Computed values

r²SCAN on HSE06 geometries run on w-AlN, Zr substituting for Al neighboring Ge substituting for Al, charge +1, spin 1/2, about Cs symmetry, nucleus: Al with 4 N at 1.85 to 1.90 Å, 3.2 Å from the atom with the most spin, mean of 2 alike (remark: this charge is never the stable one; the isotropic part lacks core polarization) finished: isotropic hyperfine parameter a for ²⁷Al = 9.99 MHz, ²⁷Al anisotropic hyperfine constant b (A∥ = a + 2b) = 0.95 MHz